Calculations on Si0.375Ge0.625/Si0.6875Ge0.3125 on Si(001) with HSE06 with spin–orbit coupling yield a conduction band discontinuity ΔEc (positive if higher in Si0.6875Ge0.3125) of -0.125 eV, a valence band discontinuity ΔEv (positive if higher in Si0.375Ge0.625) of 0.328 eV, a calculated Eg(Si0.375Ge0.625) of 0.693 eV and a calculated Eg(Si0.6875Ge0.3125) of 0.896 eV.
Calculations on In0.3125Al0.0625Ga0.625As0.8125Sb0.1875/In0.25Al0.1875Ga0.5625As0.875Sb0.125 on InP(001) with HSE06 with spin–orbit coupling yield a conduction band discontinuity ΔEc (positive if higher in In0.25Al0.1875Ga0.5625As0.875Sb0.125) of 0.087 eV, a valence band discontinuity ΔEv (positive if higher in In0.3125Al0.0625Ga0.625As0.8125Sb0.1875) of 0.083 eV, a calculated Eg(In0.3125Al0.0625Ga0.625As0.8125Sb0.1875) of 0.639 eV and a calculated Eg(In0.25Al0.1875Ga0.5625As0.875Sb0.125) of 0.810 eV.
Calculations on Sr0.5Pb0.5ZrO3/Sr0.5Ca0.5Zr0.75Sn0.25O3 on Sr0.5Ca0.5Zr0.75Sn0.25O3(001) with a dielectric-dependent hybrid with spin–orbit coupling (remark: this method failed a lab check: barrier for electrons) yield a conduction band discontinuity ΔEc (positive if higher in Sr0.5Ca0.5Zr0.75Sn0.25O3) of 0.808 eV.
Calculations on CdS/MgS0.1875Se0.8125 on InP(110) with HSE06 with spin–orbit coupling yield a conduction band discontinuity ΔEc (positive if higher in MgS0.1875Se0.8125) of 1.180 eV, a valence band discontinuity ΔEv (positive if higher in CdS) of 0.335 eV, a calculated Eg(CdS) of 2.087 eV and a calculated Eg(MgS0.1875Se0.8125) of 3.602 eV.
With HSE06 with spin–orbit coupling, we obtain for In0.1875Ga0.8125As0.1875Sb0.8125/In0.125Al0.875As0.3125Sb0.6875 on GaSb(001) a conduction band discontinuity ΔEc (positive if higher in In0.125Al0.875As0.3125Sb0.6875) of 0.648 eV, a valence band discontinuity ΔEv (positive if higher in In0.1875Ga0.8125As0.1875Sb0.8125) of 0.423 eV, a calculated Eg(In0.1875Ga0.8125As0.1875Sb0.8125) of 0.344 eV and a calculated Eg(In0.125Al0.875As0.3125Sb0.6875) of 1.414 eV.
Calculations on In0.875Ga0.125As0.4375P0.5625/In0.9375Al0.0625P on InP(001) with HSE06 with spin–orbit coupling yield a conduction band discontinuity ΔEc (positive if higher in In0.9375Al0.0625P) of 0.277 eV, a valence band discontinuity ΔEv (positive if higher in In0.875Ga0.125As0.4375P0.5625) of 0.267 eV, a calculated Eg(In0.875Ga0.125As0.4375P0.5625) of 0.939 eV and a calculated Eg(In0.9375Al0.0625P) of 1.483 eV.
Calculations on Hg0.5Mg0.5Te/Hg0.0625Cd0.9375Te on CdTe(001) with HSE06 with spin–orbit coupling yield a conduction band discontinuity ΔEc (positive if higher in Hg0.0625Cd0.9375Te) of 0.053 eV, a valence band discontinuity ΔEv (positive if higher in Hg0.5Mg0.5Te) of -0.083 eV, a calculated Eg(Hg0.5Mg0.5Te) of 1.164 eV and a calculated Eg(Hg0.0625Cd0.9375Te) of 1.134 eV.
Calculations on Si0.15625Ge0.84375/Si0.34375Ge0.65625 on Si(001) with HSE06 with spin–orbit coupling yield a conduction band discontinuity ΔEc (positive if higher in Si0.34375Ge0.65625) of -0.078 eV, a valence band discontinuity ΔEv (positive if higher in Si0.15625Ge0.84375) of 0.194 eV, a calculated Eg(Si0.15625Ge0.84375) of 0.552 eV and a calculated Eg(Si0.34375Ge0.65625) of 0.668 eV.
With HSE06 with spin–orbit coupling, we obtain for In0.875Ga0.125As0.5Sb0.5/In0.9375Al0.0625As0.75Sb0.25 on GaSb(001) a conduction band discontinuity ΔEc (positive if higher in In0.9375Al0.0625As0.75Sb0.25) of -0.168 eV, a valence band discontinuity ΔEv (positive if higher in In0.875Ga0.125As0.5Sb0.5) of 0.221 eV, a calculated Eg(In0.875Ga0.125As0.5Sb0.5) of 0.122 eV and a calculated Eg(In0.9375Al0.0625As0.75Sb0.25) of 0.175 eV.
With HSE06 with spin–orbit coupling, we obtain for In0.8125Al0.1875Sb/In0.6875Al0.3125As0.8125Sb0.1875 on InP0.4375Sb0.5625(001) a conduction band discontinuity ΔEc (positive if higher in In0.6875Al0.3125As0.8125Sb0.1875) of -0.561 eV, a valence band discontinuity ΔEv (positive if higher in In0.8125Al0.1875Sb) of 0.470 eV, a calculated Eg(In0.8125Al0.1875Sb) of 0.488 eV and a calculated Eg(In0.6875Al0.3125As0.8125Sb0.1875) of 0.396 eV.
With HSE06 with spin–orbit coupling, we obtain for Si0.71875Ge0.21875Sn0.0625/Si0.5Ge0.5 on Si0.25Ge0.75(001) a conduction band discontinuity ΔEc (positive if higher in Si0.5Ge0.5) of 0.115 eV, a valence band discontinuity ΔEv (positive if higher in Si0.71875Ge0.21875Sn0.0625) of -0.082 eV, a calculated Eg(Si0.71875Ge0.21875Sn0.0625) of 0.793 eV and a calculated Eg(Si0.5Ge0.5) of 0.826 eV.
Calculations on In0.9375Al0.0625As/AlAs0.25Sb0.75 on InAs(001) with HSE06 with spin–orbit coupling yield a conduction band discontinuity ΔEc (positive if higher in AlAs0.25Sb0.75) of 1.144 eV, a valence band discontinuity ΔEv (positive if higher in In0.9375Al0.0625As) of -0.126 eV, a calculated Eg(In0.9375Al0.0625As) of 0.394 eV and a calculated Eg(AlAs0.25Sb0.75) of 1.412 eV.